crystal & symmetry & system & method & remark & B 1s binding-energy shift from the defect-free crystal in the initial-state approximation (average of 12 atoms 2.6 Å from the defect center) [eV] \\
\hline
BN & F-43m, no. 216 & Mg atom occupying a B lattice site, charge state -1 & r2SCAN & such values missed their lab check, which had only other elements & -0.75 \\